DFT results

[r²SCAN+rVV10] a single Ir adatom on monolayer MoSe2: minimum adatom–Se distance in the ground-state adsorption geometry = 2.33 Å, vertical distance above the outermost atom of the clean surface, at the minimum-energy site = 1.14 Å, net atomic charge from Bader analysis at the most stable site = -0.07 e, absolute Hirshfeld spin moment of the adatom at its most stable site = 0.56 Bohr magnetons
[r²SCAN+rVV10] single O atom adsorbed on monolayer 1T-PtSe₂: dTS(ad–Se), shortest, lowest-barrier hop = 1.86 Å, vertical distance above the clean surface's outermost atom at the saddle of the minimum-barrier hop = 1.16 Å, q_Bader(TS), lowest-barrier hop = -0.89 e, absolute Hirshfeld spin moment of the adatom at the saddle point of the easiest hop = 0.03 Bohr magnetons